Calculations on AuBiF4 (space group Cmmm) with r2SCAN+D3(BJ) yield a mean electron effective mass of 0.67 electron masses.

Calculations on ordered In0.75Al0.25N (space group Pm) (-0.75% biaxial strain in the (100) plane) with r²SCAN yield a longest distance from N to its first shell of neighbours of 2.213 Å and a strain normal to the (100) plane of 0.516 %.

With LDA, we obtain for Ga4Al3As7 (space group R3m) a theoretical smallest direct gap of 0.771 eV.

Calculations on Sr3SnSe (space group P3m1) (on the lattice of Sr3GeSe) with GGA-PBE yield a mean distance to the nearest neighbour of 3.161 Å and a mean distance from the Sn site to its 6 nearest neighbours of 3.216 Å.

With GGA-PBEsol, we obtain for Hf2Nb2CrN5 (space group R3m) (-1.5% biaxial strain in the (0001) plane) a net magnetic moment of 0.21 μB per atom.

With MACE-MPA-0 (machine-learned potential), we obtain for Sr2TiOsS6 (space group I4/m) an elastic constant C44 of 19.07 GPa, a Poisson's ratio (Hill average) of 0.343, a longitudinal speed of sound in a polycrystal of 4.876 km/s, a transverse speed of sound in a polycrystal of 2.384 km/s and an elastic Debye temperature of 289.2 K.

Calculations on ordered W0.6Mo0.4 (space group Fmmm) (-1% biaxial strain in the (001) plane) with GGA-PBE yield a density of states within about 0.2 eV of the Fermi level of 0.512 states/eV per atom, an energy relative to the unstrained cell of 5.232 meV/atom and a mean in-plane stress, positive in tension of -5.319 GPa.

Calculations on Ni2ZnO4 (space group I41/a) with GGA-PBEsol yield a net magnetic moment of 0.29 μB per atom.

With GGA-PBE, we obtain for Ga2NP (space group P3m1) (-3% biaxial strain in the (0001) plane, other dimensions held) a density of states within about 0.2 eV of the Fermi level of 0.089 states/eV per atom, an energy relative to the unstrained cell of 23.23 meV/atom and a mean in-plane stress, positive in tension of -8.117 GPa.

With GGA-PBE, we obtain for In6PAs3Sb2 (space group P3m1) (-1.2% biaxial strain in the (0001) plane) a volume of 30.5 Å³ per atom.

Calculations on gallium nitride with LDA (VWN) yield a theoretical band gap of 1.94 eV. As measured, it has a band gap of 3.4 eV (wurtzite, at Γ).

With HSE06@PBE, we obtain for Si2GeN4 (space group P21/m) a theoretical band gap of 4.97 eV.